Relaxed structures from a DFT study of these cases:
- N on O's site with added H near the interface of amorphous SiO2 on amorphous InGaZnO4 (model 2)
- N on O's site near the interface of amorphous SiO2 on amorphous InGaZnO4 (model 2)

They can include metastable forms and reference structures, such as a clean host or a free molecule. Learned potentials proposed many of the starting structures, and made any amorphous part.

A periodic cell (Ga20In20NO149Si35Zn20, net moment 1 μB), relaxed in r2SCAN:
245
Lattice="11 0 0 0 11 0 0 0 26.7144" pbc="T T T"
O 7.069 1.468 0.071
In 8.379 5.858 0.104
In 0.076 9.001 0.073
O 3.485 9.035 0.149
Zn 9.036 1.165 0.221
O 7.267 3.99 0.48
Zn 10.668 3.536 0.58
O 6.728 7.054 0.791
O 6.834 9.644 1.004
O 9.785 10.54 1.004
Ga 2.612 10.524 1.117
O 9.769 7.742 1.239
Zn 2.699 7.546 1.25
Zn 6.161 0.533 1.546
Zn 2.27 2.586 1.655
O 3.966 6.192 1.703
O 9.599 2.389 1.812
O 1.465 9.19 1.828
O 4.286 10.983 1.824
O 0.964 4.129 1.979
O 9.054 5.294 2.089
O 1.631 0.856 2.15
Zn 10.721 6.468 2.328
In 8.497 9.099 2.254
Zn 10.627 0.659 2.452
In 7.85 3.361 2.535
In 5.725 6.635 2.601
O 1.488 6.833 2.928
O 3.346 3.271 3.037
N 6.508 1.835 3.095
In 2.813 5.238 3.207
O 9.211 10.638 3.441
O 7.487 7.592 3.486
Ga 4.585 10.204 3.478
O 6.742 5.037 3.643
Ga 1.64 8.572 3.641
In 0.025 3.537 3.73
O 3.552 8.698 3.727
Zn 4.806 2.396 3.847
Ga 8.495 5.91 3.838
O 6.4 10.139 3.88
O 0.14 1.57 4.235
Zn 1.933 0.817 4.273
O 9.128 4.009 4.392
O 4.427 6.217 4.427
O 10.077 6.67 4.408
O 3.864 0.568 4.504
Ga 7.099 0.786 4.537
O 0.939 9.983 4.641
O 1.507 4.593 5.068
Zn 6.907 8.632 5.153
Zn 10.017 10.946 5.176
Ga 5.722 5.091 5.313
O 4.569 3.581 5.543
Ga 3.723 7.678 5.469
O 8.589 1.251 5.572
O 1.795 7.734 5.552
O 5.024 8.98 6.011
Ga 2.769 3.565 6.08
In 0.263 6.265 6.092
O 6.641 6.693 6.127
O 8.41 9.524 6.059
O 6.155 0.941 6.287
O 2.339 1.752 6.262
In 9.027 3.185 6.37
O 7.039 4.178 6.394
In 4.257 0.047 6.514
Ga 1.089 9.43 6.467
O 10.952 10.933 6.915
O 3.973 6.63 7.041
O 9.55 5.258 7.105
Zn 7.868 0.35 7.301
Zn 6.126 2.684 7.281
Ga 7.737 5.75 7.307
O 2.661 9.862 7.29
Ga 0.872 1.443 7.399
O 10.86 2.968 7.396
Zn 5.561 7.694 7.509
O 10.885 8.278 7.456
Ga 9.073 8.791 7.582
O 2.819 4.056 7.849
O 8.044 2.229 8.1
O 1.065 6.043 8.179
Ga 2.96 5.882 8.348
O 8.205 7.36 8.336
O 4.405 0.592 8.583
Zn 10.95 4.476 8.628
Zn 3.32 2.463 8.848
O 8.364 10.082 8.766
O 5.399 3.032 9.015
O 1.642 1.399 9.074
O 7.173 5.216 9.055
O 5.409 8.696 9.067
Ga 0.662 7.772 9.226
In 3.537 9.678 9.178
O 2.565 7.719 9.554
Ga 8.588 2.667 9.79
O 4.135 5.703 9.814
Ga 8.698 6.145 9.805
Ga 5.641 4.62 9.919
O 0.481 9.534 10.039
Zn 9.822 10.544 10.012
O 9.477 4.351 10.129
O 9.947 1.476 10.153
O 10.319 7.029 10.228
In 7.017 8.925 10.312
In 5.248 1.313 10.433
Ga 0.679 1.973 10.508
O 3.655 2.605 10.829
O 1.032 3.787 10.833
O 7.345 2.135 11.085
Ga 3.683 7.061 11.122
O 3.491 10.571 11.06
O 7.872 7.099 11.168
O 6.089 10.606 11.314
O 8.719 9.72 11.514
Ga 2.733 3.898 11.647
O 5.899 4.721 11.747
In 1.56 10.098 11.728
Zn 10.577 4.661 11.896
O 5.292 7.843 11.863
O 0.899 1.083 12.089
O 2.97 5.668 12.233
In 9.659 7.929 12.231
O 2.7 8.251 12.279
In 7.632 0.388 12.432
Zn 6.935 3.375 12.66
O 10.773 6.285 12.843
In 6.686 6.396 12.766
In 4.387 9.623 12.768
Zn 1.46 7.025 13.166
O 0.292 9.055 13.288
O 2.615 3.391 13.419
O 6.185 1.826 13.474
O 8.091 4.73 13.51
O 10.352 3.462 13.604
O 8.995 0.74 13.834
O 8.163 7.579 13.816
O 2.436 10.482 13.789
In 0.961 2.091 13.878
O 5.604 10.467 14.191
In 3.471 5.061 14.254
O 5.286 6.199 14.404
Si 1.129 9.845 14.471
Si 9.185 4.102 14.565
Si 5.618 0.986 14.753
O 0.168 0.062 14.993
O 2.171 6.485 15.069
Si 9.524 10.997 15.135
O 4.163 1.531 15.232
Si 8.168 8.114 15.342
O 8.945 9.515 15.316
O 8.3 3.041 15.422
O 4.027 8.225 15.582
O 1.645 2.467 15.725
O 9.859 5.026 15.74
Si 5.302 7.226 15.695
O 1.431 8.899 15.738
O 6.603 8.137 15.79
O 6.608 1.156 16.042
Si 2.523 7.755 16.033
Si 3.17 2.412 16.134
O 3.883 3.985 16.152
O 9.197 0.805 16.486
Si 7.99 1.875 16.491
O 8.89 7.256 16.487
O 5.095 6.222 16.95
Si 9.399 5.848 17.066
Si 4.65 4.747 17.428
O 2.562 7.51 17.613
O 3.179 1.966 17.672
O 5.913 3.892 17.871
O 8.218 5.09 17.872
O 7.981 2.445 18.002
O 10.546 6.17 18.163
O 0.763 0.797 18.405
Si 7.403 3.856 18.515
O 3.633 4.848 18.651
Si 2.031 1.787 18.791
Si 2.577 7.934 19.176
O 1.412 3.2 19.271
O 9.874 9.794 19.261
O 2.995 9.473 19.419
Si 10.871 0.066 19.562
Si 10.858 6.564 19.713
O 1.125 7.559 19.75
O 2.906 1.094 19.97
O 3.641 7.064 20.006
O 7.393 3.92 20.125
Si 3.809 5.475 20.147
O 9.952 1.162 20.348
O 9.697 7.444 20.446
O 0.149 5.171 20.51
Si 2.577 10.61 20.51
Si 9.303 9.011 20.615
O 0.98 10.514 20.621
Si 1.278 4.011 20.669
O 5.281 5.29 20.707
O 2.678 4.753 21.038
O 7.714 9.07 20.987
Si 6.507 4.492 21.366
Si 9.406 0.62 21.786
O 1 2.895 21.804
O 9.841 10.011 21.835
O 7.781 0.573 21.862
O 3.227 10.464 21.95
O 5.857 3.279 22.21
Si 7.261 10.052 22.234
O 7.347 5.508 22.27
O 5.676 9.878 22.352
O 10.044 1.542 22.943
Si 4.41 10.619 23.019
Si 0.462 2.294 23.197
O 4.88 1.125 23.346
O 9.632 5.081 23.409
O 8.791 7.486 23.403
Si 8.257 5.95 23.536
Si 5.316 2.652 23.58
O 7.888 9.834 23.723
O 1.394 1.247 24.035
O 3.96 3.372 24.167
O 0.438 3.508 24.244
O 0.986 6.018 24.285
Si 8.869 8.745 24.424
O 3.858 9.938 24.365
Si 10.784 4.945 24.508
O 6.485 2.863 24.692
O 3.279 7.356 24.813
O 7.55 5.716 24.938
O 10.329 9.211 24.877
Si 2.112 6.38 25.392
Si 4.012 8.701 25.384
O 5.605 8.459 25.504
Si 1.226 1.274 25.663
Si 3.506 3.527 25.71
O 8.151 8.324 25.84
O 2.804 4.967 25.917
O 10.225 4.966 26.05
O 10.8 1.829 26.196
O 2.395 2.386 26.255
Si 6.428 2.914 26.318
O 1.568 10.825 26.282
O 4.811 3.163 26.64
O 1.347 7.144 26.596
Si 6.74 8.435 26.625

A periodic cell (Ga20In20NO149Si35Zn20, net moment 1 μB), relaxed in r2SCAN:
245
Lattice="11 0 0 0 11 0 0 0 26.7144" pbc="T T T"
O 7.092 1.433 0.054
In 8.406 5.816 0.101
In 0.045 9.012 0.071
Zn 9.064 1.114 0.205
O 3.513 8.996 0.152
O 7.287 3.954 0.492
Zn 10.747 3.514 0.565
O 6.733 6.99 0.758
O 6.865 9.588 0.993
O 9.803 10.525 1.04
Ga 2.633 10.484 1.1
Zn 2.684 7.516 1.242
O 9.758 7.759 1.275
Zn 6.18 0.423 1.488
Zn 2.398 2.534 1.686
O 3.956 6.155 1.681
O 9.642 2.394 1.796
O 1.47 9.161 1.813
O 4.305 10.947 1.814
O 1.067 4.071 1.97
O 1.711 0.822 2.148
O 9.101 5.263 2.085
In 8.541 9.169 2.291
Zn 10.684 0.705 2.377
Zn 10.717 6.514 2.352
In 7.897 3.313 2.534
In 5.729 6.569 2.555
O 1.494 6.808 2.939
N 6.447 1.806 2.956
O 3.464 3.231 3.083
In 2.819 5.188 3.179
O 7.481 7.531 3.447
Ga 4.566 10.186 3.474
O 6.74 4.977 3.621
Ga 1.645 8.569 3.625
In 0.033 3.593 3.701
O 3.547 8.668 3.717
O 8.982 10.677 3.652
Ga 8.491 5.876 3.811
O 6.36 10.051 3.834
Zn 4.877 2.295 3.98
Zn 1.999 0.844 4.247
O 0.224 1.635 4.181
O 9.13 3.981 4.387
O 4.422 6.168 4.417
O 10.057 6.652 4.413
O 3.904 0.542 4.546
O 0.984 10.007 4.62
Ga 7.515 0.102 4.866
Zn 10.251 0.181 5.102
O 1.52 4.599 5.063
Zn 6.773 8.413 5.101
Ga 5.723 5.048 5.296
Ga 3.688 7.628 5.452
O 1.768 7.738 5.549
O 4.599 3.523 5.621
O 8.704 1.244 5.777
O 4.987 8.913 5.999
Ga 2.759 3.565 6.093
In 0.24 6.284 6.101
O 6.585 6.641 6.135
O 8.094 9.519 6.058
O 6.239 0.845 6.318
O 2.336 1.762 6.266
In 9.041 3.215 6.403
O 7.054 4.167 6.38
Ga 1.091 9.443 6.456
In 4.333 10.971 6.536
O 10.993 10.936 6.932
O 3.937 6.605 7.036
O 9.539 5.271 7.118
Zn 6.086 2.674 7.221
Ga 7.72 5.744 7.308
O 2.674 9.846 7.289
Ga 0.891 1.452 7.424
O 10.868 2.977 7.444
O 10.811 8.305 7.402
Zn 7.897 0.509 7.522
Zn 5.509 7.67 7.535
Ga 8.991 8.848 7.508
O 2.77 4.071 7.862
O 8.017 2.354 8.176
O 1.033 6.082 8.182
O 8.174 7.392 8.293
Ga 2.927 5.897 8.361
O 4.404 0.596 8.588
Zn 10.966 4.487 8.66
Zn 3.32 2.479 8.845
O 8.382 10.105 8.776
O 5.379 3.046 8.981
O 1.656 1.4 9.102
O 7.154 5.252 9.059
O 5.388 8.72 9.064
Ga 0.627 7.811 9.2
In 3.503 9.697 9.195
O 2.539 7.729 9.554
O 4.121 5.72 9.813
Ga 8.68 6.194 9.788
Ga 8.589 2.729 9.857
Ga 5.623 4.624 9.907
O 0.492 9.569 10.02
Zn 9.828 10.561 10.033
O 9.935 1.504 10.171
O 9.469 4.407 10.16
O 10.288 7.086 10.217
In 6.992 8.943 10.317
In 5.246 1.334 10.426
Ga 0.674 1.986 10.515
O 3.669 2.64 10.83
O 1.022 3.805 10.827
O 7.331 2.159 11.113
Ga 3.666 7.075 11.12
O 3.48 10.591 11.073
O 7.852 7.128 11.163
O 6.081 10.628 11.311
O 8.706 9.741 11.517
Ga 2.723 3.914 11.647
O 5.889 4.736 11.738
In 1.549 10.111 11.735
Zn 10.566 4.681 11.906
O 5.276 7.862 11.861
O 0.892 1.097 12.098
O 2.959 5.683 12.236
In 9.642 7.95 12.233
O 2.686 8.264 12.279
In 7.614 0.403 12.446
Zn 6.904 3.395 12.68
O 10.762 6.309 12.838
In 6.671 6.41 12.759
In 4.371 9.635 12.777
Zn 1.452 7.038 13.169
O 0.282 9.073 13.289
O 2.596 3.404 13.418
O 6.171 1.84 13.489
O 8.071 4.744 13.521
O 10.336 3.475 13.601
O 8.991 0.743 13.837
O 8.149 7.586 13.814
O 2.431 10.488 13.798
In 0.944 2.105 13.885
O 5.605 10.476 14.189
In 3.458 5.068 14.257
O 5.274 6.208 14.401
Si 1.122 9.854 14.477
Si 9.169 4.109 14.568
Si 5.607 0.992 14.761
O 0.162 0.071 15
O 2.159 6.492 15.072
Si 9.518 10.998 15.137
O 4.148 1.529 15.233
Si 8.158 8.116 15.342
O 8.942 9.514 15.315
O 8.292 3.041 15.422
O 4.017 8.231 15.583
O 1.635 2.479 15.73
O 9.851 5.029 15.74
Si 5.292 7.231 15.694
O 1.42 8.902 15.741
O 6.593 8.143 15.79
Si 2.514 7.76 16.037
O 6.595 1.16 16.051
Si 3.16 2.415 16.136
O 3.877 3.986 16.152
O 9.186 0.802 16.489
Si 7.982 1.875 16.492
O 8.876 7.255 16.487
O 5.083 6.226 16.947
Si 9.398 5.851 17.068
Si 4.649 4.748 17.426
O 2.557 7.514 17.617
O 3.175 1.96 17.671
O 5.919 3.896 17.854
O 8.224 5.091 17.882
O 7.982 2.445 18.002
O 10.553 6.175 18.154
O 0.765 0.786 18.41
Si 7.403 3.856 18.512
O 3.64 4.837 18.656
Si 2.032 1.776 18.794
Si 2.581 7.926 19.183
O 1.413 3.19 19.271
O 9.884 9.78 19.262
O 3 9.463 19.432
Si 10.875 0.054 19.57
Si 10.86 6.553 19.71
O 1.131 7.543 19.76
O 2.913 1.086 19.969
O 3.65 7.053 20.003
O 7.384 3.907 20.12
Si 3.809 5.464 20.152
O 9.952 1.145 20.356
O 9.696 7.43 20.44
O 0.141 5.156 20.501
Si 2.584 10.605 20.52
Si 9.306 8.996 20.612
O 0.986 10.51 20.631
Si 1.274 3.999 20.668
O 5.275 5.27 20.726
O 2.67 4.748 21.038
O 7.718 9.059 20.981
Si 6.506 4.466 21.369
Si 9.414 0.599 21.797
O 1 2.881 21.802
O 9.848 9.989 21.836
O 7.79 0.553 21.881
O 3.235 10.467 21.959
O 5.866 3.243 22.206
Si 7.267 10.029 22.238
O 7.356 5.473 22.272
O 5.681 9.86 22.349
O 10.061 1.516 22.952
Si 4.421 10.599 23.028
Si 0.479 2.271 23.198
O 4.898 1.098 23.374
O 9.652 5.046 23.402
O 8.801 7.448 23.385
Si 8.275 5.912 23.531
Si 5.334 2.629 23.586
O 7.894 9.791 23.723
O 1.42 1.227 24.029
O 3.981 3.359 24.166
O 0.46 3.482 24.248
O 1.005 5.994 24.271
Si 8.889 8.705 24.41
O 3.871 9.903 24.367
Si 10.806 4.922 24.501
O 6.506 2.849 24.692
O 3.301 7.322 24.816
O 7.576 5.672 24.936
O 10.347 9.174 24.853
Si 2.12 6.36 25.389
Si 4.037 8.665 25.384
O 5.632 8.432 25.496
Si 1.26 1.249 25.659
Si 3.524 3.508 25.708
O 8.182 8.268 25.829
O 2.809 4.941 25.916
O 10.255 4.943 26.048
O 10.835 1.803 26.2
O 2.43 2.355 26.253
Si 6.45 2.885 26.318
O 1.592 10.796 26.269
O 4.832 3.145 26.64
O 1.343 7.127 26.583
Si 6.771 8.381 26.613

A periodic cell (Ga20In20NO149Si35Zn20, charge -1), relaxed in r2SCAN:
245
Lattice="11 0 0 0 11 0 0 0 26.7144" pbc="T T T"
O 6.963 1.411 0
In 8.267 5.829 0.111
In 0.022 9.05 0.091
O 3.417 9.058 0.118
Zn 8.897 0.988 0.224
O 7.155 3.957 0.444
Zn 10.462 3.442 0.564
O 6.799 7.168 0.89
O 6.994 9.76 0.892
O 9.818 10.521 1.138
Ga 2.558 10.564 1.081
O 9.825 7.701 1.223
Zn 2.742 7.601 1.302
Zn 6.127 0.472 1.529
O 9.375 2.288 1.691
Zn 2.167 2.727 1.666
Zn 0.004 6.207 1.708
O 4.109 6.385 1.818
O 1.437 9.213 1.805
O 4.245 10.955 1.771
O 0.776 4.175 1.901
O 9.059 5.188 1.981
O 1.655 0.933 2.09
Zn 10.649 0.883 2.344
In 8.574 9.123 2.296
In 7.734 3.354 2.505
In 5.818 7.036 2.788
O 1.484 6.799 2.869
O 3.341 3.372 2.991
N 6.452 1.727 3.101
In 2.985 5.374 3.291
O 5.991 9.132 3.414
Ga 4.441 10.079 3.389
O 6.729 5.154 3.595
O 7.937 7.549 3.63
Ga 1.445 8.531 3.613
Ga 8.642 5.822 3.732
O 8.623 10.671 3.712
Zn 4.756 2.358 3.799
O 3.281 8.736 3.848
In 0.023 3.861 3.86
O 0.175 1.764 4.139
Zn 1.913 0.871 4.18
O 8.969 3.857 4.322
O 3.848 0.526 4.42
O 10.366 6.032 4.401
Ga 7.373 0.874 4.491
O 4.456 6.334 4.551
O 0.747 9.994 4.576
Zn 10.094 0.157 5.014
O 1.666 4.651 5.119
Zn 6.949 8.64 5.117
Ga 5.79 5.135 5.268
O 4.639 3.592 5.487
Ga 3.63 7.8 5.524
O 1.656 7.779 5.593
O 8.699 1.367 5.698
O 4.995 9.072 6.023
Ga 2.865 3.579 6.074
O 6.21 0.93 6.175
In 0.319 6.241 6.21
O 6.626 6.746 6.186
O 8.221 9.542 6.239
O 2.397 1.772 6.255
In 4.264 0.088 6.449
In 9.035 3.282 6.412
O 7.037 4.234 6.433
Ga 1.003 9.482 6.448
O 10.947 0.006 6.886
O 3.874 6.82 7.121
Zn 6.155 2.667 7.234
O 9.521 5.312 7.212
O 2.617 9.901 7.238
Zn 7.903 0.352 7.282
Ga 0.892 1.49 7.367
O 10.914 3.05 7.391
Ga 7.694 5.796 7.371
Zn 5.554 7.796 7.485
O 10.836 8.321 7.527
Ga 9.024 8.815 7.67
O 2.904 4.094 7.84
O 8.04 2.253 8.131
O 1.07 6.049 8.263
Ga 2.968 5.904 8.373
O 4.416 0.604 8.537
O 8.161 7.393 8.452
Zn 10.954 4.48 8.713
Zn 3.339 2.481 8.831
O 8.357 10.124 8.866
O 5.417 3.027 8.992
O 1.649 1.445 9.06
O 7.173 5.209 9.116
O 5.387 8.704 9.107
In 3.52 9.695 9.114
Ga 0.647 7.809 9.266
O 2.548 7.767 9.614
Ga 8.572 2.683 9.813
O 4.127 5.71 9.842
Ga 5.624 4.605 9.933
Ga 8.701 6.145 9.853
O 0.464 9.562 10.086
Zn 9.817 10.578 10.075
O 9.947 1.512 10.195
O 9.475 4.359 10.192
O 10.326 7.034 10.28
In 7.033 8.922 10.308
In 5.254 1.301 10.392
Ga 0.689 1.995 10.5
O 3.685 2.636 10.82
O 1.042 3.813 10.837
O 3.499 10.591 11.019
O 7.333 2.138 11.108
Ga 3.687 7.097 11.126
O 7.885 7.102 11.22
O 6.086 10.612 11.331
Ga 2.754 3.926 11.634
O 8.715 9.724 11.576
In 1.587 10.118 11.735
O 5.871 4.721 11.775
Zn 10.589 4.678 11.926
O 5.303 7.846 11.878
O 0.919 1.106 12.082
O 2.961 5.7 12.239
In 9.662 7.936 12.267
O 2.729 8.288 12.32
In 7.632 0.399 12.445
Zn 6.917 3.377 12.668
In 4.425 9.657 12.724
In 6.683 6.397 12.782
O 10.783 6.294 12.891
Zn 1.469 7.057 13.168
O 0.309 9.069 13.307
O 2.635 3.41 13.411
O 6.194 1.829 13.506
O 8.083 4.717 13.533
O 10.358 3.46 13.624
O 2.434 10.537 13.795
O 8.978 0.737 13.87
In 0.987 2.099 13.87
O 8.168 7.559 13.858
In 3.477 5.086 14.244
O 5.593 10.467 14.209
O 5.291 6.219 14.429
Si 1.143 9.872 14.478
Si 9.183 4.092 14.579
Si 5.619 0.984 14.77
O 0.17 0.078 15.009
O 2.181 6.505 15.076
Si 9.53 10.992 15.156
O 4.169 1.543 15.251
O 8.974 9.5 15.344
Si 8.174 8.111 15.373
O 8.31 3.031 15.45
O 4.038 8.242 15.623
O 1.652 2.492 15.723
Si 5.311 7.245 15.719
O 1.455 8.93 15.749
O 9.85 5.026 15.753
O 6.61 8.16 15.822
Si 2.529 7.771 16.04
O 6.606 1.142 16.065
Si 3.175 2.435 16.136
O 3.89 4.006 16.151
O 9.195 0.788 16.516
Si 7.99 1.858 16.507
O 8.873 7.249 16.532
O 5.114 6.236 16.974
Si 9.399 5.837 17.084
Si 4.656 4.759 17.43
O 2.544 7.502 17.619
O 3.177 1.992 17.677
O 5.914 3.892 17.869
O 8.233 5.07 17.906
O 7.971 2.426 18.019
O 10.56 6.159 18.166
O 0.763 0.811 18.392
Si 7.397 3.839 18.526
O 3.632 4.855 18.649
Si 2.027 1.8 18.789
Si 2.568 7.938 19.175
O 9.875 9.794 19.232
O 1.404 3.209 19.276
O 2.984 9.48 19.4
Si 10.862 0.073 19.54
Si 10.857 6.567 19.715
O 1.119 7.567 19.76
O 2.9 1.099 19.965
O 3.633 7.073 20.008
O 7.368 3.885 20.134
Si 3.805 5.483 20.143
O 9.932 1.166 20.314
O 9.688 7.449 20.426
O 0.146 5.181 20.521
Si 2.566 10.613 20.498
Si 9.296 9.016 20.586
O 0.968 10.524 20.602
Si 1.273 4.018 20.676
O 5.282 5.304 20.692
O 7.707 9.07 20.95
O 2.677 4.758 21.036
Si 6.477 4.468 21.365
O 7.755 0.565 21.827
Si 9.378 0.629 21.754
O 0.986 2.905 21.806
O 9.829 10.023 21.801
O 3.217 10.441 21.931
O 5.776 3.264 22.178
Si 7.255 10.039 22.209
O 7.334 5.465 22.268
O 5.671 9.853 22.321
O 9.995 1.571 22.901
Si 4.402 10.579 23.002
Si 0.422 2.297 23.189
O 4.859 1.088 23.328
O 9.62 5.079 23.417
O 8.768 7.469 23.354
Si 8.238 5.936 23.531
Si 5.252 2.629 23.556
O 7.896 9.819 23.688
O 1.328 1.224 24.008
O 3.877 3.318 24.133
O 0.404 3.499 24.248
O 0.973 6.001 24.34
O 3.86 9.867 24.328
Si 8.878 8.72 24.39
Si 10.757 4.938 24.534
O 6.421 2.874 24.652
O 10.335 9.181 24.847
O 7.507 5.71 24.919
O 3.259 7.315 24.872
Si 4.006 8.672 25.401
Si 2.105 6.328 25.457
Si 1.135 1.252 25.64
O 5.597 8.45 25.566
Si 3.437 3.455 25.686
O 8.153 8.275 25.784
O 2.809 4.918 25.941
O 10.173 4.96 26.061
O 10.689 1.757 26.152
O 2.29 2.369 26.223
O 1.505 10.806 26.244
Si 6.351 2.863 26.282
O 4.731 3.06 26.601
Si 6.792 8.483 26.633
O 1.339 7.022 26.706

A periodic cell (Ga20In20NO149Si35Zn20, net moment 1 μB), relaxed in HSE06:
245
Lattice="11 0 0 0 11 0 0 0 26.7144" pbc="T T T"
In 8.346 5.682 0.023
In 0.004 9.031 0.078
O 3.555 9.067 0.123
Zn 9.015 1.131 0.197
O 6.929 1.385 0.156
O 7.248 3.88 0.483
Zn 10.703 3.502 0.592
O 6.716 6.844 0.719
Zn 5.837 0.032 0.862
O 6.827 9.413 0.89
O 9.748 10.542 0.978
Ga 2.545 10.541 1.106
Zn 2.694 7.578 1.226
O 9.791 7.849 1.346
O 9.512 2.38 1.716
Zn 2.286 2.598 1.716
O 3.988 6.265 1.716
O 4.232 0.032 1.799
O 1.475 9.181 1.802
O 0.944 4.104 2.012
O 9.036 5.326 2.044
O 1.627 0.867 2.145
Zn 10.731 6.519 2.324
In 8.52 9.229 2.266
Zn 10.556 0.752 2.427
In 7.929 3.442 2.55
In 5.753 6.667 2.595
O 1.51 6.847 2.935
O 3.415 3.345 3.02
In 2.87 5.296 3.223
O 7.481 7.654 3.444
N 6.597 2.1 3.479
Ga 4.562 10.283 3.486
O 8.947 10.806 3.541
Ga 1.641 8.601 3.633
O 6.767 5.103 3.659
O 3.536 8.777 3.726
In 0.102 3.64 3.842
Ga 8.501 5.985 3.803
O 6.361 10.197 3.762
Zn 4.759 2.433 4.018
O 0.158 1.66 4.219
Zn 1.912 0.842 4.264
Ga 7.387 0.645 4.445
O 9.164 4.058 4.373
O 4.448 6.287 4.426
O 10.086 6.696 4.395
O 3.848 0.629 4.521
O 0.924 10.02 4.614
Zn 10.109 0.112 5.144
O 1.536 4.681 5.103
Zn 6.884 8.68 5.116
Ga 5.74 5.158 5.331
Ga 3.717 7.737 5.465
O 1.787 7.797 5.541
O 4.547 3.693 5.585
O 8.639 1.326 5.674
O 5.035 9.022 5.973
Ga 2.763 3.653 6.15
In 0.247 6.363 6.109
O 6.635 6.725 6.146
O 8.304 9.561 6.105
O 6.177 0.956 6.297
O 2.344 1.846 6.279
In 9.018 3.245 6.384
O 7.045 4.219 6.406
In 4.316 0.073 6.534
Ga 1.103 9.497 6.464
O 0.012 10.989 6.92
O 3.946 6.708 7.045
O 9.547 5.316 7.084
Zn 7.864 0.387 7.309
Zn 6.172 2.688 7.296
Ga 7.735 5.789 7.324
O 2.704 9.888 7.271
Ga 0.885 1.514 7.411
O 10.861 3.03 7.383
O 10.871 8.34 7.439
Zn 5.553 7.75 7.501
Ga 9.048 8.834 7.577
O 2.81 4.141 7.908
O 8.057 2.287 8.14
O 1.045 6.111 8.171
O 8.215 7.391 8.343
Ga 2.951 5.977 8.376
O 4.396 0.624 8.609
Zn 10.923 4.542 8.6
O 8.377 10.113 8.79
Zn 3.322 2.526 8.885
O 5.401 3.076 9.018
O 1.638 1.48 9.09
O 7.175 5.263 9.068
O 5.421 8.749 9.065
Ga 0.643 7.826 9.228
In 3.543 9.707 9.182
O 2.552 7.745 9.553
Ga 8.602 2.707 9.82
O 4.156 5.77 9.819
Ga 8.689 6.196 9.823
Ga 5.641 4.663 9.922
O 0.49 9.578 10.045
Zn 9.824 10.578 10.033
O 9.486 4.4 10.133
O 9.951 1.513 10.198
O 10.302 7.092 10.237
In 7.031 8.981 10.297
In 5.279 1.357 10.414
Ga 0.682 1.992 10.544
O 3.701 2.642 10.862
O 1.04 3.786 10.914
O 7.354 2.165 11.107
Ga 3.674 7.071 11.149
O 3.47 10.552 11.068
O 7.851 7.149 11.179
O 6.093 10.65 11.293
O 8.711 9.745 11.53
Ga 2.74 3.89 11.697
O 5.922 4.757 11.749
In 1.552 10.099 11.747
Zn 10.571 4.674 11.92
O 5.266 7.863 11.893
O 0.916 1.089 12.118
In 9.634 7.954 12.248
O 2.986 5.664 12.257
O 2.675 8.247 12.283
In 7.621 0.411 12.434
Zn 6.913 3.395 12.681
O 10.748 6.312 12.838
In 6.667 6.429 12.771
In 4.366 9.631 12.761
Zn 1.438 7.035 13.184
O 0.286 9.057 13.3
O 6.189 1.827 13.49
O 2.619 3.405 13.469
O 10.336 3.447 13.619
O 8.073 4.72 13.562
O 8.142 7.579 13.833
O 2.429 10.466 13.802
O 8.95 0.667 13.875
In 0.957 2.107 13.894
O 5.575 10.47 14.173
In 3.467 5.08 14.278
O 5.278 6.209 14.423
Si 1.122 9.842 14.484
Si 9.172 4.073 14.589
Si 5.61 0.977 14.75
O 0.155 0.051 15.004
O 2.166 6.494 15.078
O 4.165 1.534 15.235
Si 9.518 10.945 15.162
O 8.313 2.996 15.447
Si 8.157 8.082 15.368
O 8.988 9.449 15.37
O 4.021 8.221 15.62
O 1.643 2.438 15.74
Si 5.295 7.226 15.717
O 9.862 4.983 15.762
O 6.593 8.142 15.811
O 1.428 8.899 15.751
O 6.598 1.117 16.04
Si 2.515 7.756 16.048
Si 3.168 2.401 16.138
O 3.869 3.979 16.163
O 9.179 0.748 16.512
Si 7.981 1.822 16.495
O 8.831 7.181 16.504
O 5.089 6.211 16.961
Si 9.399 5.8 17.084
Si 4.655 4.731 17.427
O 2.541 7.488 17.623
O 3.185 1.937 17.671
O 5.928 3.879 17.832
O 8.261 5.019 17.922
O 7.954 2.38 18.008
O 10.556 6.162 18.153
O 0.768 0.772 18.412
Si 7.397 3.797 18.51
O 3.657 4.814 18.663
Si 2.041 1.754 18.788
Si 2.578 7.9 19.184
O 1.426 3.169 19.263
O 9.886 9.766 19.252
O 2.992 9.437 19.425
Si 10.874 0.039 19.561
Si 10.862 6.533 19.705
O 1.137 7.512 19.771
O 2.913 1.055 19.964
O 3.654 7.035 20.002
O 7.34 3.832 20.115
Si 3.805 5.447 20.153
O 9.944 1.121 20.349
O 9.703 7.419 20.428
O 0.135 5.131 20.487
Si 2.575 10.576 20.507
Si 9.311 8.982 20.594
O 0.979 10.491 20.622
Si 1.272 3.983 20.652
O 5.26 5.243 20.744
O 2.658 4.739 21.03
O 7.723 9.044 20.958
Si 6.497 4.437 21.357
Si 9.419 0.578 21.79
O 0.999 2.864 21.781
O 9.843 9.968 21.826
O 7.801 0.525 21.904
O 3.221 10.417 21.948
O 7.383 5.463 22.195
Si 7.277 9.998 22.223
O 5.88 3.251 22.254
O 5.688 9.868 22.309
O 10.062 1.507 22.935
Si 4.422 10.587 22.988
Si 0.478 2.264 23.177
O 4.849 1.1 23.321
O 9.64 4.979 23.379
O 8.833 7.383 23.352
Si 8.275 5.86 23.477
Si 5.298 2.612 23.594
O 7.872 9.705 23.711
O 1.404 1.222 24.019
O 3.956 3.354 24.171
O 0.486 3.483 24.218
O 0.949 6.007 24.281
Si 8.892 8.63 24.382
O 3.936 9.907 24.357
Si 10.787 4.895 24.485
O 6.443 2.747 24.741
O 3.225 7.357 24.785
O 7.536 5.594 24.855
O 10.319 9.135 24.857
Si 2.071 6.383 25.382
O 5.6 8.293 25.447
Si 4.023 8.653 25.358
Si 1.216 1.275 25.643
Si 3.466 3.528 25.698
O 8.18 8.112 25.776
O 2.784 4.974 25.894
O 10.219 4.908 26.022
O 10.79 1.824 26.16
O 2.37 2.389 26.242
O 1.559 10.825 26.256
Si 6.346 2.844 26.357
Si 6.761 8.188 26.532
O 1.333 7.154 26.59
O 4.754 3.167 26.654
